Computed values

r2SCAN+D3(BJ) gives orthorhombic AgHS (space group Aem2, #39) a calculated band gap of 2.0 eV. r2SCAN predicts that orthorhombic Ag2PbSSe2 (space group Cmc21, #36) has a formation energy of -0.2 eV/atom. HSE06 predicts that Mg2Mn2S3Se (space group R3m) (on the lattice of Mg2Cd2S3Se) has a largest spin moment on one atom of 4.545 μB. HSE06 predicts that monoclinic Cs2PdHg2Cl8 (space group C2/m, #12) has a mean electron effective mass of 1.80 m_e. PBEsol+SOC predicts that cubic BaTaO3 (space group Pm-3m, #221) has a density of states within about 0.2 eV of the Fermi level of 0.227 states/eV per atom. HSE06 predicts that monoclinic Gd6GeTe3Se2 (space group C2/m, #12) (remark: not the ground state) has a density of states within about 0.4 eV of the Fermi level of 0.344 states/eV per atom, a spin polarisation near the Fermi level of 8.70 % and a largest spin moment on one atom of 7.142 μB. HSE06 predicts that Hg2MgZnSe4 (space group Ama2) has a calculated band gap of 1.0 eV. r2SCAN gives monoclinic Bi2SbS2 (space group C2/m, #12) a volume of 29 Å³/atom.